Calculated properties

We ran r2SCAN on an O vacancy (charge +1; the missing O was bonded to 2 In and 2 Zn; nearest metals Zn at 2.0 Å, In at 2.1 Å, In at 2.3 Å, Zn at 2.5 Å and In at 3.2 Å) in amorphous In-Ga-Zn oxide (In:Ga:Zn = 1:1:2) (remark: not checked against measurements; a learned potential made the glass; this form is never the stable one in HSE06) and found that its standard deviation of the whole ESR pattern from In, Ga and H hyperfine splittings is 191.4 mT, its standard deviation of the whole ESR pattern from In, Ga and H hyperfine splittings (without the nucleus that adds most) is 79.2 mT and its participation ratio of the spin (as a share of a cell of about 160 atoms) is 0.108.
When interstitial H (charge 0; as unbonded H; nearest metals Ga at 2.4 Å, Ga at 2.4 Å, Ga at 2.5 Å, Ga at 2.7 Å and Ga at 3.0 Å) in Ga2O3 in the amorphous phase is calculated with LAK on r2SCAN geometries (remark: not checked against measurements; a learned potential made the glass; this form is never the stable one in HSE06), the standard deviation of the whole ESR pattern from In, Ga and H hyperfine splittings is 23.9 mT, the standard deviation of the whole ESR pattern from In, Ga and H hyperfine splittings (without the nucleus that adds most) is 3.7 mT and the participation ratio of the spin (as a share of a cell of about 180 atoms) is 0.017.
When an O vacancy (charge +1; the missing O was bonded to 2 In, 1 Ga and 1 Zn; nearest metals Zn at 1.8 Å, In at 2.0 Å, Ga at 2.1 Å, In at 3.1 Å and Ga at 3.6 Å) in InGaZnO4 (amorphous, quench rate = 3 K/ps) is calculated with HSE06 on r2SCAN geometries (remark: not checked against measurements; a learned potential made the glass; it may ionize in a larger cell; this form is never the stable one in HSE06), the standard deviation of the whole ESR pattern from In, Ga and H hyperfine splittings is 276.6 mT, the standard deviation of the whole ESR pattern from In, Ga and H hyperfine splittings (without the nucleus that adds most) is 13.2 mT and the participation ratio of the spin (as a share of a cell of about 170 atoms) is 0.047.
We ran r2SCAN on an O vacancy (charge +1; the missing O was bonded to 1 In and 2 Ga; nearest metals Ga at 1.9 Å, In at 2.2 Å, Ga at 2.4 Å, Ga at 3.4 Å and Ga at 3.7 Å) in amorphous indium-gallium oxide (1:5 In:Ga) (remark: not checked against measurements; a learned potential made the glass; this form is never the stable one in HSE06) and found that its standard deviation of the whole ESR pattern from In, Ga and H hyperfine splittings is 115.9 mT, its standard deviation of the whole ESR pattern from In, Ga and H hyperfine splittings (without the nucleus that adds most) is 81.3 mT and its participation ratio of the spin (as a share of a cell of about 180 atoms) is 0.035.
When an O vacancy holding one H (charge 0; as H on metal; the missing O was bonded to 3 Zn; nearest metals Zn at 1.6 Å, Zn at 1.7 Å, Zn at 2.8 Å, Zn at 3.1 Å and In at 3.2 Å) in amorphous In-Zn oxide (In:Zn = 1:2) is calculated with HSE06 on r2SCAN geometries (remark: not checked against measurements; a learned potential made the glass; this form is never the stable one in HSE06), the standard deviation of the whole ESR pattern from In, Ga and H hyperfine splittings is 213.8 mT, the standard deviation of the whole ESR pattern from In, Ga and H hyperfine splittings (without the nucleus that adds most) is 5.3 mT and the participation ratio of the spin (as a share of a cell of about 160 atoms) is 0.046.
We ran HSE06 on r2SCAN geometries on interstitial H (charge 0; as H on metal; nearest metals Zn at 1.7 Å, Zn at 2.0 Å, Zn at 2.5 Å, In at 2.6 Å and Zn at 3.0 Å) in amorphous In-Ga-Zn oxide (In:Ga:Zn = 5:1:6) (remark: not checked against measurements; a learned potential made the glass; the structure isn't a minimum in HSE06; this form is never the stable one in HSE06) and found that its standard deviation of the whole ESR pattern from In, Ga and H hyperfine splittings is 16.2 mT, its standard deviation of the whole ESR pattern from In, Ga and H hyperfine splittings (without the nucleus that adds most) is 9.3 mT and its participation ratio of the spin (as a share of a cell of about 160 atoms) is 0.044.
We ran HSE06 on r2SCAN geometries on interstitial H (charge 0; with a neutral H atom or a hole on O) in amorphous mixed oxide of indium, gallium and zinc in the atomic proportions 2:1:3 (remark: not checked against measurements; a learned potential made the glass; such forms are almost never the stable ones; most sites ionize in HSE06) and found that its standard deviation of the whole ESR pattern from In, Ga and H hyperfine splittings (mean over 4 sites) is 16.7 mT, its standard deviation of the whole ESR pattern from In, Ga and H hyperfine splittings (lowest of 4 sites) is 10.9 mT, its standard deviation of the whole ESR pattern from In, Ga and H hyperfine splittings (highest of 4 sites) is 22.7 mT and its scatter (1σ) of the standard deviation of the whole ESR pattern from In, Ga and H hyperfine splittings (over 4 sites) is 5.0 mT.
When an O vacancy holding one H (charge 0; as H on metal; the missing O was bonded to 1 In and 2 Zn; nearest metals Zn at 1.8 Å, In at 2.2 Å, Zn at 2.5 Å, Zn at 2.8 Å and Zn at 3.0 Å) in amorphous mixed oxide of indium, gallium and zinc in the atomic proportions 1:3:6 is calculated with r2SCAN (remark: not checked against measurements; a learned potential made the glass; it may ionize in a larger cell; this form is never the stable one in HSE06), the standard deviation of the whole ESR pattern from In, Ga and H hyperfine splittings is 21.2 mT, the standard deviation of the whole ESR pattern from In, Ga and H hyperfine splittings (without the nucleus that adds most) is 16.3 mT and the participation ratio of the spin (as a share of a cell of about 150 atoms) is 0.073.
When an O vacancy holding one H (charge 0; as H on metal; the missing O was bonded to 1 Ga and 3 Zn; nearest metals Ga at 1.6 Å, Zn at 2.0 Å, Zn at 2.1 Å, Zn at 2.8 Å and Ga at 3.2 Å) in amorphous gallium-zinc oxide (1:5 Ga:Zn) is calculated with HSE06 on r2SCAN geometries (remark: not checked against measurements; a learned potential made the glass; this form is never the stable one in HSE06), the standard deviation of the whole ESR pattern from In, Ga and H hyperfine splittings is 52.0 mT, the standard deviation of the whole ESR pattern from In, Ga and H hyperfine splittings (without the nucleus that adds most) is 3.8 mT and the participation ratio of the spin (as a share of a cell of about 150 atoms) is 0.047.
When interstitial H (charge 0; as H on metal; nearest metals Ga at 2.0 Å, Ga at 2.7 Å, Ga at 2.8 Å, Ga at 3.0 Å and Ga at 3.1 Å) in amorphous indium-gallium oxide (1:2 In:Ga) is calculated with HSE06 on r2SCAN geometries (remark: not checked against measurements; a learned potential made the glass; this form is never the stable one in HSE06), the standard deviation of the whole ESR pattern from In, Ga and H hyperfine splittings is 23.8 mT, the standard deviation of the whole ESR pattern from In, Ga and H hyperfine splittings (without the nucleus that adds most) is 6.7 mT and the participation ratio of the spin (as a share of a cell of about 180 atoms) is 0.017.
We ran HSE06 on r2SCAN geometries on interstitial H (charge 0; as a hydroxyl; nearest metals Ga at 2.4 Å, Zn at 2.5 Å, Ga at 2.6 Å, Zn at 2.7 Å and Zn at 2.8 Å) in amorphous gallium-zinc oxide (1:2 Ga:Zn) (remark: not checked against measurements; a learned potential made the glass; this form is never the stable one in HSE06) and found that its standard deviation of the whole ESR pattern from In, Ga and H hyperfine splittings is 73.6 mT, its standard deviation of the whole ESR pattern from In, Ga and H hyperfine splittings (without the nucleus that adds most) is 0.8 mT and its participation ratio of the spin (as a share of a cell of about 160 atoms) is 0.041.
When interstitial H (charge 0; as H on metal; nearest metals Zn at 1.8 Å, Zn at 1.8 Å, In at 2.9 Å, In at 3.0 Å and Zn at 3.2 Å) in amorphous In-Zn oxide (In:Zn = 1:1) is calculated with HSE06 on r2SCAN geometries (remark: not checked against measurements; a learned potential made the glass; the structure isn't a minimum in HSE06; this form is never the stable one in HSE06), the standard deviation of the whole ESR pattern from In, Ga and H hyperfine splittings is 18.3 mT, the standard deviation of the whole ESR pattern from In, Ga and H hyperfine splittings (without the nucleus that adds most) is 9.8 mT and the participation ratio of the spin (as a share of a cell of about 160 atoms) is 0.043.
We ran LAK on r2SCAN geometries on interstitial H (charge 0; as H on metal; nearest metals Zn at 1.7 Å, Ga at 2.3 Å, Ga at 2.6 Å, Ga at 2.9 Å and Ga at 3.0 Å) in amorphous mixed oxide of indium, gallium and zinc in the atomic proportions 1:2:1 (remark: not checked against measurements; a learned potential made the glass; this form is never the stable one in HSE06) and found that its standard deviation of the whole ESR pattern from In, Ga and H hyperfine splittings is 18.5 mT, its standard deviation of the whole ESR pattern from In, Ga and H hyperfine splittings (without the nucleus that adds most) is 4.0 mT and its participation ratio of the spin (as a share of a cell of about 170 atoms) is 0.033.
We ran HSE06 on r2SCAN geometries on an O vacancy (charge +1; the missing O was bonded to 2 In and 1 Ga; nearest metals In at 2.0 Å, Ga at 3.1 Å, In at 3.1 Å, Ga at 3.2 Å and Ga at 3.2 Å) in amorphous indium-gallium oxide (1:1 In:Ga) (remark: not checked against measurements; a learned potential made the glass; this form is never the stable one in HSE06) and found that its standard deviation of the whole ESR pattern from In, Ga and H hyperfine splittings is 819.3 mT, its standard deviation of the whole ESR pattern from In, Ga and H hyperfine splittings (without the nucleus that adds most) is 15.0 mT and its participation ratio of the spin (as a share of a cell of about 180 atoms) is 0.016.
We ran LAK on r2SCAN geometries on an O vacancy (charge +1; the missing O was bonded to 3 In and 1 Zn; nearest metals In at 1.9 Å, In at 2.1 Å, In at 2.7 Å, Zn at 2.7 Å and In at 3.6 Å) in amorphous mixed oxide of indium, gallium and zinc in the atomic proportions 5:1:3 (remark: not checked against measurements; a learned potential made the glass; it may ionize in a larger cell; this form is never the stable one in HSE06) and found that its standard deviation of the whole ESR pattern from In, Ga and H hyperfine splittings is 251.4 mT, its standard deviation of the whole ESR pattern from In, Ga and H hyperfine splittings (without the nucleus that adds most) is 42.5 mT and its participation ratio of the spin (as a share of a cell of about 170 atoms) is 0.052.
When interstitial H (charge 0; as H on metal; nearest metals In at 2.0 Å, In at 2.1 Å, Zn at 3.1 Å, In at 3.2 Å and In at 3.5 Å) in amorphous indium-zinc oxide (5:1 In:Zn) is calculated with r2SCAN (remark: not checked against measurements; a learned potential made the glass; the structure isn't a minimum in HSE06; this form is never the stable one in HSE06), the standard deviation of the whole ESR pattern from In, Ga and H hyperfine splittings is 48.8 mT, the standard deviation of the whole ESR pattern from In, Ga and H hyperfine splittings (without the nucleus that adds most) is 34.7 mT and the participation ratio of the spin (as a share of a cell of about 170 atoms) is 0.036.
When an O vacancy holding one H (charge 0; as H on metal; the missing O was bonded to 1 In, 1 Ga and 1 Zn; nearest metals Zn at 1.8 Å, Ga at 1.8 Å, In at 2.5 Å, Ga at 3.1 Å and Zn at 3.2 Å) in amorphous mixed oxide of indium, gallium and zinc in the atomic proportions 1:3:2 is calculated with r2SCAN (remark: not checked against measurements; a learned potential made the glass; this form is never the stable one in HSE06), the standard deviation of the whole ESR pattern from In, Ga and H hyperfine splittings is 113.1 mT, the standard deviation of the whole ESR pattern from In, Ga and H hyperfine splittings (without the nucleus that adds most) is 14.5 mT and the participation ratio of the spin (as a share of a cell of about 170 atoms) is 0.032.
We ran r2SCAN on an O vacancy holding one H (charge 0; as H on metal; the missing O was bonded to 2 In, 1 Ga and 1 Zn; nearest metals In at 2.0 Å, In at 2.1 Å, In at 2.5 Å, Zn at 2.6 Å and Ga at 3.2 Å) in amorphous mixed oxide of indium, gallium and zinc in the atomic proportions 3:1:1 (remark: not checked against measurements; a learned potential made the glass; this form is never the stable one in HSE06) and found that its standard deviation of the whole ESR pattern from In, Ga and H hyperfine splittings is 283.6 mT, its standard deviation of the whole ESR pattern from In, Ga and H hyperfine splittings (without the nucleus that adds most) is 136.6 mT and its participation ratio of the spin (as a share of a cell of about 170 atoms) is 0.055.
When an O vacancy (charge +1; the missing O was bonded to 3 In; nearest metals In at 2.0 Å, In at 2.0 Å, In at 2.2 Å, Ga at 3.5 Å and Zn at 3.7 Å) in amorphous mixed oxide of indium, gallium and zinc in the atomic proportions 3:1:2 is calculated with r2SCAN (remark: not checked against measurements; a learned potential made the glass; this form is never the stable one in HSE06), the standard deviation of the whole ESR pattern from In, Ga and H hyperfine splittings is 203.8 mT, the standard deviation of the whole ESR pattern from In, Ga and H hyperfine splittings (without the nucleus that adds most) is 93.3 mT and the participation ratio of the spin (as a share of a cell of about 170 atoms) is 0.082.
We ran LAK on r2SCAN geometries on an O vacancy (charge +1; the missing O was bonded to 4 In; nearest metals In at 1.9 Å, In at 2.3 Å, In at 2.5 Å, In at 2.7 Å and In at 3.6 Å) in amorphous mixed oxide of indium, gallium and zinc in the atomic proportions 2:1:1 (remark: not checked against measurements; a learned potential made the glass; this form is never the stable one in HSE06) and found that its standard deviation of the whole ESR pattern from In, Ga and H hyperfine splittings is 243.3 mT, its standard deviation of the whole ESR pattern from In, Ga and H hyperfine splittings (without the nucleus that adds most) is 28.2 mT and its participation ratio of the spin (as a share of a cell of about 170 atoms) is 0.054.
We ran HSE06 on r2SCAN geometries on an O vacancy (charge +1; the missing O was bonded to 1 In and 3 Zn; nearest metals Zn at 2.0 Å, Zn at 2.2 Å, In at 2.4 Å, Zn at 2.8 Å and Zn at 3.4 Å) in amorphous indium-zinc oxide (1:3 In:Zn) (remark: not checked against measurements; a learned potential made the glass; it may ionize in a larger cell; this form is never the stable one in HSE06) and found that its standard deviation of the whole ESR pattern from In, Ga and H hyperfine splittings is 18.7 mT, its standard deviation of the whole ESR pattern from In, Ga and H hyperfine splittings (without the nucleus that adds most) is 13.8 mT and its participation ratio of the spin (as a share of a cell of about 150 atoms) is 0.068.
We ran r2SCAN on an O vacancy holding one H (charge 0; as H on metal; the missing O was bonded to 2 Ga and 1 Zn; nearest metals Ga at 1.8 Å, Ga at 2.0 Å, Zn at 2.1 Å, Ga at 2.9 Å and Ga at 3.6 Å) in amorphous mixed oxide of indium, gallium and zinc in the atomic proportions 1:4:1 (remark: not checked against measurements; a learned potential made the glass; it may ionize in a larger cell; this form is never the stable one in HSE06) and found that its standard deviation of the whole ESR pattern from In, Ga and H hyperfine splittings is 153.6 mT, its standard deviation of the whole ESR pattern from In, Ga and H hyperfine splittings (without the nucleus that adds most) is 20.5 mT and its participation ratio of the spin (as a share of a cell of about 170 atoms) is 0.024.
We ran LAK on r2SCAN geometries on an O vacancy (charge +1; the missing O was bonded to 3 In; nearest metals In at 2.0 Å, In at 2.1 Å, In at 2.9 Å, In at 3.2 Å and In at 3.7 Å) in amorphous indium-zinc oxide (2:1 In:Zn) (remark: not checked against measurements; a learned potential made the glass; it may ionize in a larger cell; this form is never the stable one in HSE06) and found that its standard deviation of the whole ESR pattern from In, Ga and H hyperfine splittings is 418.9 mT, its standard deviation of the whole ESR pattern from In, Ga and H hyperfine splittings (without the nucleus that adds most) is 44.7 mT and its participation ratio of the spin (as a share of a cell of about 170 atoms) is 0.053.
We ran LAK on r2SCAN geometries on an O vacancy (charge +1; the missing O was bonded to 1 In, 1 Ga and 2 Zn; nearest metals Ga at 1.7 Å, Zn at 2.3 Å, In at 2.4 Å, Zn at 2.5 Å and Zn at 3.3 Å) in amorphous mixed oxide of indium, gallium and zinc in the atomic proportions 4:1:1 (remark: not checked against measurements; a learned potential made the glass; it may ionize in a larger cell; this form is never the stable one in HSE06) and found that its standard deviation of the whole ESR pattern from In, Ga and H hyperfine splittings is 65.8 mT, its standard deviation of the whole ESR pattern from In, Ga and H hyperfine splittings (without the nucleus that adds most) is 38.5 mT and its participation ratio of the spin (as a share of a cell of about 170 atoms) is 0.053.
We ran HSE06 on r2SCAN geometries on an O vacancy holding two H (charge +1; as two H on metals; the missing O was bonded to 2 Ga and 2 Zn; nearest metals Ga at 2.0 Å, Zn at 2.0 Å, Zn at 2.3 Å, Ga at 2.4 Å and Ga at 3.3 Å) in amorphous gallium-zinc oxide (5:1 Ga:Zn) (remark: not checked against measurements; a learned potential made the glass; this form is never the stable one in HSE06) and found that its standard deviation of the whole ESR pattern from In, Ga and H hyperfine splittings is 17.2 mT, its standard deviation of the whole ESR pattern from In, Ga and H hyperfine splittings (without the nucleus that adds most) is 6.8 mT and its participation ratio of the spin (as a share of a cell of about 170 atoms) is 0.032.